At the HSE06@PBE level, a 2D slab of BiSbSeTe2 (C2/m) (2L) shows a theoretical energy gap of 0.7 eV. At the GGA-PBEsol level, a (111)-oriented surface of diamond cubic Si (H-terminated 6.3 Å slab) shows a slab thickness between the outermost non-H nuclei of 3.862 Å and a shortest distance between non-H atoms of 2.344 Å. Experiment gives Zr (α (hcp), P63/mmc) a mean surface energy of 1.9 J/m². At the GGA-PBE level, a (111)-oriented surface of Zr (Fm-3m) (7.7 Å thick film) shows a specific surface energy of 1.5 J/m². According to SevenNet-l3i5 (machine-learned potential), a Se atom occupying an As lattice site (3-fold site) in AlB3P2As2 (R3m) (site fraction 1/8) has a substitution energy E_sub of -0.1 eV.